Calculated properties

[r²SCAN] amorphous phase of In-Ga-Zn-O with 2:1:3 cation stoichiometry, Zn atom (bonded to 4 O and 1 H; to 4 O without the defect; 1.80 Å from the defect) at two interstitial H from a split H2 (charge 0; as one H on metal and a hydroxyl; the metals nearest to either H are Zn at 1.7 Å, Zn at 1.8 Å, Zn at 2.2 Å, In at 2.6 Å and In at 2.8 Å) (remark: such values missed their lab check; a learned potential made the glass): quadrupole coupling C_Q of ⁶⁷Zn = -5.0 MHz, field-gradient asymmetry η = 0.68
[r2SCAN with half a core hole] amorphous Ga-Zn oxide (Ga:Zn = 1:5), O atom (neighbours Ga at 1.82 Å (which has 4 O), Zn at 1.97 Å (4 O), Zn at 2.04 Å (4 O), Zn at 2.07 Å (4 O)), defect-free, quenched sample 5, 1 eV broadening, energy scale calibrated to ZnO's measured peak (remark: such values missed their lab check; a learned potential made the glass): onset of the O K-edge absorption (where the cross-section reaches 0.25 Mb) = 532.70 eV, centroid of the O K-edge absorption (over 528 to 548 eV) = 539.02 eV, peak energy of the O K-edge absorption (the only peak) = 537.9 eV
[LAK with a full core hole on r2SCAN geometries] amorphous In-Ga-O with In:Ga = 1:5, O atom (neighbours Ga at 1.81 Å (which has 4 O), Ga at 1.82 Å (4 O)), undefected host, quenched structure no. 8, broadening width 1 eV, energies corrected to reproduce the experimental peak in ZnO (remark: such values missed their lab check; a learned potential made the glass): peak energy of the O K-edge absorption (5th of 5 peaks) = 544.6 eV
[CCSD(T)//ωB97X-D3(BJ)] gas-phase dissociative ionization e⁻ + TiF(NMe2) → TiF + NMe2⁺ (rearranged) + 2 e⁻ (remark: not checked against measurements): thermochemical threshold energy at 0 K = 9.53 eV
[r2SCAN+rVV10] a single Pt adatom on monolayer WS2 under 1.5% of biaxial tension (remark: this method missed its lab check on metal adatoms): adsorption energy from the free atom (negative if bound) = -2.901 eV
[LAK on r2SCAN geometries] amorphous phase of In-Ga-Zn-O with 1:2:1 cation stoichiometry, O atom (bonded to 2 In, 1 Ga and 1 Zn at 1.89 to 2.32 Å), undefected host, quenched structure no. 7 (remark: such values missed their lab check; a learned potential made the glass): quadrupole coupling C_Q of ¹⁷O = 2.76 MHz
[rev-vdW-DF2] H₂O₂* → OOH* + H* step on an Ir(111) slab with 2.5 Me-amd per nm² already adsorbed, 1.61 nm² cell, Me-amd: N,N'-dimethylacetamidinate (remark: not checked against measurements; an adsorbed state may be short-lived): reaction energy (each species adsorbed separately) = -0.12 eV
[ωB97X-D3(BJ)] gas-phase adduct of Rh(CH₂CHCH₂)(CO)₂ with PH₃ preceding oxidative addition to form RhH(CH₂CHCH₂)(PH₂)(CO)₂, S = 0: P-H distance (bond that the reaction breaks) = 1.42 Å, P-H Mayer bond order (bond that the reaction breaks) = 0.95, Rh-P distance (bond that the reaction forms) = 2.35 Å, Rh-P Mayer bond order (bond that the reaction forms) = 0.68, Rh-H distance (bond that the reaction forms) = 3.26 Å, Rh-H Mayer bond order (bond that the reaction forms) = 0.00
[PBEsol on HSE06 geometries] monoclinic HfO₂(001)/amorphous SiO₂ stack, interstitial H (charge +1; 0.6 Å into the amorphous SiO2 from the interface; nearest its centre are H at 0.0 Å, O at 1.0 Å and O at 1.4 Å) in a stack (remark: atoms' shifts narrowly missed their lab check; one small model of the interface): initial-state O 1s binding-energy shift caused by the defect (one atom 3.2 Å from the defect's centre, the lower in value of 2 sorts there) = 0.42 eV, initial-state O 1s binding-energy shift caused by the defect (one atom 3.2 Å from the defect's centre, the higher in value of 2 sorts there) = 0.73 eV, initial-state O 1s binding-energy shift caused by the defect (one atom 3.3 Å from the defect's centre) = 0.67 eV, initial-state O 1s binding-energy shift caused by the defect (one atom 3.4 Å from the defect's centre) = 0.42 eV
[PBE0-D4//rev-vdW-DF2] solid Pb(C9H16NS2)2 (C9H16NS2 has SMILES CCN(C(=S)[S-])C1CCCCC1), 2 formula units per primitive cell of the P1̄ molecular crystal (remark: the same calculation in rev-vdW-DF2 missed its lab check on differences between like compounds; melting and decomposition are ignored; this method overstates metal-organics' vapor pressures, on average over tenfold): log10 of the vapor pressure in Pa (25 °C) = -12.0, log10 of the vapor pressure in Pa (275 °C) = 2.2, log10 of the vapor pressure in Pa (325 °C) = 3.6, log10 of the vapor pressure in Pa (375 °C) = 4.8, sublimation temperature at a vapor pressure of 1 Torr = 545 K
[RPBE//rev-vdW-DF2] reaction Ru(cymene)(chd)* → Ru(chd)* + cymene* on Ru(10-15) precovered with 5.9 O per nm², 1.69 nm² cell, chd: 1,3-cyclohexadiene, cymene: p-cymene (remark: the layer rearranges into a higher form than its reference, and a lower one may exist; an adsorbate's ring lies on the surface, and has nearly left its metal; an adsorbed state may be short-lived; it may split as it lands; the barrier may be far too high, as the path may not begin at the reactant's lowest pose; the search may have missed a lower arrangement of the layer; the path may rise further; only an estimate, as no saddle converged; the reactant is unbound in this method, so this means little): activation barrier from the adsorbed reactant = 0.35 eV
[RPBE] Ta solute at the CSL-matched Cu(111)‖Ti(0001) interface, 1 solute per 0.66 nm², 4:3 surface unit cell match, twist angle 30°, Ti strain -0.6% and -0.6% (remark: the same calculation in r2SCAN missed its lab check; an idealized interface, with no sites tried inside the Ti; the conductor would break within itself first): Rice-Wang change in the work of separation per solute atom (negative if embrittling) (solute on the Ti fracture surface) = 1.43 eV
[r²SCAN] iridium interstitial in amorphous Hf₂Si₂O₅N₂, for q = +3, averaged over cells with only the lowest-energy site of each counted (remark: this method missed its lab check; a learned potential made the glass): distance from Ir to its nearest atom = 2.02 Å
[RPBE on r2SCAN+rVV10 geometries] Ti (single atom) / free-standing pristine 1L 1H-MoTe₂ (remark: the same calculation in r2SCAN+rVV10 missed its lab check; at its deepest site the atom has taken the place of one Mo, which it pushed off): binding energy (at its deepest site, against the free atom, positive if bound) = 3.98 eV
[r2SCAN+rVV10] Si/Ce co-doped tetragonal HfO₂ (P42/nmc) with 3.12% Si and 3.12% Ce on the cation sites, unstressed, disorder represented by a single Hf₃₀SiCeO₆₄ quasirandom cell (remark: the tetragonal cell is distorted, and is tetragonal only on average): effective coordination number of Si = 4.0, mean bond length of Si = 1.663 Å, effective coordination number of Hf = 6.6, mean bond length of Hf = 2.129 Å, effective coordination number of Ce = 7.5, mean bond length of Ce = 2.300 Å
[RPBE//rev-vdW-DF2] TaCp adsorbed on Si-terminated TaSi2(10-12) precovered with 11.8 Si per nm², 1.53 nm² of surface per periodic cell (remark: the same calculation in rev-vdW-DF2 missed its lab check on clean surfaces): formation energy (against Ta(s), CH4(g) and H2(g)) = 4.52 eV, change in adsorption energy from the clean surface (positive if weaker) = -0.19 eV
[HISS] extra H atom at an interstitial site near the amorphous Al₂O₃/amorphous SiO₂ interface, on the a-SiO₂ side, 4.3 Å from interface 2, bonds: 1 O at charge +1, 1 Si at charge -1, Fermi level at the valence band maximum of a-Al₂O₃, chemical potential from H₂ molecules (remark: one site in one model; its depth differs with its charge; not checked against measurements): formation energy (charge +1) = -3.34 eV
[RPBE//r2SCAN+rVV10] otherwise clean InAs(001)-β2(2×4), reaction Cl* + H* → HCl(g) (recombinative desorption) at a threefold atom at the trench's edge and the dimer atom that it bears (In-Cl and As-H), 2.96 nm² cell (remark: not checked against measurements): reaction energy (to the separated products) = 0.76 eV, reaction energy (to the adsorbed products, before desorption) = 0.77 eV, desorption energy of the gaseous product = -0.01 eV
[r2SCAN+rVV10] parallel-plate capacitor of wurtzite-type AlN(0001) with both W(110) plates grounded, 8 cation planes thick, bcc W strained to fit the film, abrupt single-domain model, polarized from bottom to top, with one N vacancy in the layer of cation plane 7 from the bottom, one per 42 Å², neutral cell, planes counted from the interface that the polarization points away from (remark: not checked against measurements): density of states at the Fermi level in cation plane 7 = 0.0061 per eV per cation, density of states at the Fermi level in cation plane 8 = 0.021 per eV per cation
[LAK on r2SCAN geometries] Sn-doped InSb (F-43m, 2.3×10²⁰ cm⁻³, 1.56% of In sites substituted), neutral dopants in a periodic supercell, lattice constants fixed at the undoped r2SCAN+rVV10 values, without SOC (remark: not checked against measurements; the sampled k-points may miss some valleys): Fermi level above the conduction band edge (undoped host with as many electrons in jellium) = 0.762 eV
[rev-vdW-DF2//r2SCAN+rVV10] unpassivated Ta(110) surface, reaction Cl* + SiMe3* → SiMe3Cl (ligand's removal by a reducing agent's fragment; following SiMe3Cl → SiMe3* + Cl*; the grafted Si is bonded to three Ta of the surface), cell cross-section 1.23 nm² parallel to the surface (remark: not checked against measurements): activation barrier = 1.98 eV, overall barrier (largest rise from any state to a later one, desorption included) = 2.49 eV
[LAK on r2SCAN geometries] amorphous In-Zn-O with In:Zn = 1:5, Zn atom (bonded to 3 O; to 4 O without the defect; 1.73 Å from the defect) at an O vacancy (charge 0; the missing O was bonded to 4 Zn; nearest metals Zn at 1.6 Å, Zn at 1.7 Å, Zn at 1.8 Å, Zn at 2.0 Å and Zn at 3.4 Å) (remark: such values missed their lab check; a learned potential made the glass; the sign means little, as η is near 1): quadrupole coupling C_Q of ⁶⁷Zn = -16.9 MHz
[r²SCAN] monoclinic hafnium dioxide, defect pair of hafnium-site tungsten and an oxygen vacancy defect, O site type: 4 × Hf at mean 2.20 Å, spin polarization 2 μB at q = +2 and 1 μB at q = +1, metastable minimum used for q = +2 (remark: this method missed its lab check): transition level above valence band (+2/+1) = 2.29 eV, transition level below conduction band (+2/+1) = 2.30 eV
[rev-vdW-DF2 + harmonic transition-state theory] O penetration into stepped Rh(211), initial state: most stable surface site, final state: most stable subsurface site down to 2.15 Å, moving atom: the most weakly adsorbed of 7 O per cell (9.9 nm⁻²), others remain adsorbed (remark: not checked against measurements; rough, as the saddle is mainly a motion of other atoms; the saddle leads to a state with another adatom moved): log10 of the rate constant in s⁻¹ (200 °C) = -1.5, log10 of the rate constant in s⁻¹ (300 °C) = 1.1, log10 of the rate constant in s⁻¹ (400 °C) = 2.9